Simulation summary

Within PET-OMat-S (machine-learned potential), rhombohedral B2CTe (space group No. 160) (remark: doubtful: it includes the strain energy of another functional's geometry) is found to have an energy of formation of 0.74 eV/atom.

monoclinic AlGa7As4Sb4 (space group No. 6) was studied in PET-MAD-S 1.6 (machine-learned potential), where its energy of formation equals -0.33 eV/atom.

Within r²SCAN+SOC, Ti4HfRuC2N4 (space group C2) (remark: doubtful: it includes the strain energy of another functional's geometry) is found to have an energy of formation of -1.29 eV/atom.

hexagonal TiSnO4 (space group No. 186) was studied in MACE-MPA-0 (machine-learned potential), where its energy of formation equals -2.31 eV/atom.

hexagonal La6TiVO12 (space group No. 189) was studied in WC, where its energy of formation equals -3.13 eV/atom.

Li3BS3 (space group Pnma) was studied in PET-OMat-S (machine-learned potential), where its energy of formation equals -1.06 eV/atom.

Within PET-MAD-S 1.6 (machine-learned potential), orthorhombic HgZn2SeTe2 (space group No. 44) is found to have an energy of formation of -0.50 eV/atom.

Within DFT-LDA, orthorhombic AlIn3As2Sb2 (space group No. 42) is found to have an energy of formation of -0.16 eV/atom.

Within RPBE, MoSi2-type Ti2Zn (space group No. 139) (remark: doubtful: it includes the strain energy of another functional's geometry) is found to have an energy of formation of -0.15 eV/atom.

orthorhombic CoNiAlAs (space group No. 26) was studied in MACE-MPA-0 (machine-learned potential), where its energy of formation equals -0.34 eV/atom.

rock-salt YSb was studied in GGA-PBE (remark: doubtful: it includes the strain energy of another functional's geometry), where its energy of formation equals -1.16 eV/atom. In the lab, YSb (Fm-3m) shows a formation enthalpy of -50 kcal/mol, or -1.08 eV/atom (NaCl type).

Within rev-vdW-DF2, Ge2BiSb3Te8 (space group Pm) is found to have an energy of formation of -0.13 eV/atom.

B2 PtAl was studied in optB88-vdW (remark: doubtful: it includes the strain energy of another functional's geometry), where its energy of formation equals -0.93 eV/atom. When PtAl (P213) is measured, the formation enthalpy is -47.95 kcal/mol (298 K).

Within DFT-LDA, a sheet of ZrSnSe4 (space group P2/m) (1 layer) is found to have an energy of formation of -0.75 eV/atom.

Within optB88-vdW, Ti2HfCN2 (space group Imm2) (remark: doubtful: it includes the strain energy of another functional's geometry) is found to have an energy of formation of -1.69 eV/atom.

In3Ga2As5 (space group Imm2) was studied in DFT-LDA (remark: doubtful: it includes the strain energy of another functional's geometry), where its energy of formation equals -0.23 eV/atom.